Computed values

| Formula | Symmetry | System | Method | Remark | Result |
|---|---|---|---|---|---|
| MnFe2Pt2Ni5 | P4/mmm | - | r²SCAN | - | density of states within about 0.2 eV of the Fermi energy 0.957 states/eV per atom; spin polarization around the Fermi energy -62.81 %; largest on-site spin moment 3.748 μB |
| Zn7InN2 | P4/mmm | on the lattice of Mn7InN2 | r²SCAN | doubtful | density of states within about 0.2 eV of the Fermi energy 0.220 states/eV per atom |
| ZrAgGe | P4/nmm | on the lattice of ZrCuGe | BLYP | - | density of states within about 0.2 eV of the Fermi energy 0.441 states/eV per atom |
| MnRu5Al4 | P4/mmm | - | r²SCAN | - | density of states within about 0.2 eV of the Fermi energy 0.625 states/eV per atom; spin polarization around the Fermi energy 17.70 %; largest on-site spin moment 3.340 μB |
| ScCo2 | Fd-3m | on the lattice of UCo2 | LDA | - | density of states within about 0.2 eV of the Fermi energy 1.281 states/eV per atom; largest on-site spin moment 0.000 μB |
| Au4In3Sb3 | P3m1 | +2% biaxial strain in the (0001) plane | OFR2 | - | density of states within about 0.2 eV of the Fermi energy 0.385 states/eV per atom |
| NbRu2Ni | P4/mmm | - | PBEsol | - | density of states within about 0.2 eV of the Fermi energy 0.824 states/eV per atom; mean magnitude of the group velocity on the Fermi surface 4.306 10⁵ m/s |
| HfTaAg | P4/nmm | - | r²SCAN | - | density of states within about 0.2 eV of the Fermi energy 0.785 states/eV per atom |
| Y4Co3Pt | P4/mmm | - | r²SCAN | - | density of states within about 0.2 eV of the Fermi energy 0.445 states/eV per atom; spin polarization around the Fermi energy 22.96 %; largest on-site spin moment 1.517 μB |
| Ag2CaGe | Fm-3m | - | LDA | - | density of states within about 0.2 eV of the Fermi energy 0.246 states/eV per atom; mean magnitude of the group velocity on the Fermi surface 8.398 10⁵ m/s |
| V6O | P-31m | - | r²SCAN+SOC | - | density of states within about 0.2 eV of the Fermi energy 1.347 states/eV per atom |
| Zr2C | P-3m1 | - | PBEsol | - | density of states within about 0.2 eV of the Fermi energy 0.692 states/eV per atom; mean magnitude of the group velocity on the Fermi surface 2.879 10⁵ m/s |
| Cr2InC | P63/mmc | on the lattice of V2InC | PBEsol | - | density of states within about 0.2 eV of the Fermi energy 1.018 states/eV per atom; spin polarization around the Fermi energy 12.44 %; largest on-site spin moment 0.774 μB |
| Mn4PtPd2Ni3 | P4mm | - | LDA | - | density of states within about 0.2 eV of the Fermi energy 1.000 states/eV per atom; spin polarization around the Fermi energy -2.01 %; largest on-site spin moment 3.516 μB |
| NbNi4 | R-3m | - | BEEF-vdW | - | density of states within about 0.2 eV of the Fermi energy 1.563 states/eV per atom; spin polarization around the Fermi energy -57.23 %; largest on-site spin moment 0.619 μB |
| hexagonal tungsten monocarbide | P-6m2 | +2.4% uniaxial strain along [1-100], other dimensions held | MN15-L | - | density of states within about 0.2 eV of the Fermi energy 0.135 states/eV per atom |